Computed values

amorphous SiO2 surface bearing 4.1 OH groups per nm², reaction O-H* + (O)2SiH(NMe2)* → (O)3SiH* + HNMe2 (later ligand exchange; following O-H* + SiH(NMe2)3 → O-SiH(NMe2)2* + HNMe2 and then O-H* + O-SiH(NMe2)2* → (O)2SiH(NMe2)* + HNMe2; the grafted Si is bonded to two O of the surface), surface cell area 1.45 nm²
functional: RPBE//r2SCAN+rVV10
remark: not checked against measurements; one patch of a glass that a learned potential made
reaction energy (to the separated products, at the best site found): 0.48 eV

Mo(PF2)2(PF3)2(ads) → Mo(PF2)2(PF3)(ads) + PF3(ads) on Mo(110)
functional: rev-vdW-DF2
remark: this method puts whole depositions too far uphill; a ligand is bound by another atom than usual
reaction energy (each species adsorbed separately): -0.49 eV

Si* + NbBr5* → SiBr* + NbBr4* on Si-terminated NbSi2(10-12)
functional: optB88-vdW//rev-vdW-DF2
remark: this method puts whole depositions too far uphill
reaction energy (each species adsorbed separately): -0.70 eV

the reaction TiCp2* + H* → Ti(Cp)* + CpH* on N/Ti-terminated TiN(100)
functional: rev-vdW-DF2
remark: this method puts whole depositions too far uphill
reaction energy (each species adsorbed separately): 0.63 eV

the reaction BH3* + Cl* → BH2* + HCl* on Rh(111) precovered with 6.0 Cl per nm², 1.01 nm² cell
functional: optB88-vdW//rev-vdW-DF2
remark: not checked against measurements
reaction energy (each species adsorbed separately): 0.30 eV

amorphous Si3N4 with 4.3 NH2 and 4.3 NH per nm², carrying the product of N-H* + Ru(EtCp)(dmpd) → N-Ru(EtCp)* + Hdmpd, reaction Ru(EtCp)* + H2 → RuH* + EtCpH, 1.16 nm² cell
functional: HSE06-D3(BJ)//r2SCAN+rVV10
remark: not checked against measurements; its edge-sharing tetrahedra may be unusually reactive; one patch of a glass that a learned potential made; the precursor's own reaction is doubtful; the reference surface relaxed to a lower form; the slab has a lower form; the surface rearranged as it relaxed
reaction energy (from the separated reactants to the adsorbed products): 0.52 eV
reaction energy (from the separated reactants to the separated products): 2.94 eV
desorption energy of the gaseous product: 2.42 eV

the reaction NH3* + O* → NH2* + OH* on Ru(0001) precovered with 7.9 O per nm², 1.02 nm² cell
functional: optB88-vdW//rev-vdW-DF2
remark: not checked against measurements
reaction energy (each species adsorbed separately): 0.71 eV

reaction chd* → cyclo[CH2CHCHCHCHCH]* + H* on Si-terminated Mo3Si(110), chd: 1,3-cyclohexadiene
functional: rev-vdW-DF2
remark: not checked against measurements
reaction energy (each species adsorbed separately): 0.13 eV